DFT results

r²SCAN + transition-state theory with a kT/h prefactor gives an O vacancy near the SiO2/polar-Al0.25Ga0.75N interfaces (1.4 Å into the amorphous SiO2 from interface 1, the metal face, (0001), of Al0.25Ga0.75N against SiO2, total charge +1, reaction: H in the O vacancy → the vacancy + H on a nearby anion) (remark: one path at one site in one model; the products have a lower arrangement; not checked against measurements) a log10 of the backward rate constant in s⁻¹, including ZPE correction, at 125 °C of -6.3 and a log10 of the backward rate constant in s⁻¹, including ZPE correction, at 400 °C of 1.8.
HISS + transition-state theory with a kT/h prefactor predicts that Si4O5N2/Si(001) interface with a nearby oxygen vacancy (1.3 Å into the Si from interface 2, total charge +1, reaction: Si-H-Si → Si-Si + H on a nearby anion) (remark: one path at one site in one model; the products have a lower arrangement; not checked against measurements) has a log10 of the backward rate constant in s⁻¹, including ZPE correction, at 125 °C of 3.0 and a log10 of the backward rate constant in s⁻¹, including ZPE correction, at 400 °C of 7.3.
LC-ωPBE + transition-state theory with a kT/h prefactor gives Si dangling bond back-bonded to one Ge, one O and one Si near the interface of HfO2/SiO2 on Si0.5Ge0.5(001) pseudomorphically strained to Si (0.7 Å into the Si0.5Ge0.5 from interface 1, the upper (001) face of Si0.5Ge0.5 against SiO2, total charge 0, reaction: Si• + NH3 → Si-NH2 + H) (remark: one path at one site in one model; the released atom ends up bonded, not free; more than one step, with one saddle converged; not checked against measurements) a log10 of the backward rate constant in s⁻¹, including ZPE correction, at 125 °C of -5.4 and a log10 of the backward rate constant in s⁻¹, including ZPE correction, at 400 °C of 2.3.
HISS + transition-state theory with a kT/h prefactor predicts that a normally bonded Si-Si pair close to the interface in SiO2-on-Si(001) model 3 (1.6 Å into the Si from interface 1, total charge 0, reaction: Si-Si + H2S → Si-SH + H-Si) (remark: one path at one site in one model; an end point may not be fully relaxed; more than one step, with one saddle converged; the products have a lower arrangement; not checked against measurements) has a log10 of the backward rate constant in s⁻¹, including ZPE correction, at 125 °C of -1.3 and a log10 of the backward rate constant in s⁻¹, including ZPE correction, at 400 °C of 4.7.